formula, symmetry, case, functional, result
trigonal Pb3Se2Te (10-10), P-3m1, 11.4 Å thick layer, DFT-r2SCAN, calculated smallest valence-to-conduction band gap at the same k-point 1.132 eV
Cs3CdCl5, I4/mcm, "neutral Cs interstitial, 36-atom cell", DFT-r2SCAN, total spin moment ms of the cell 1 Bohr magnetons; largest atomic spin magnetic moment 0.291 Bohr magnetons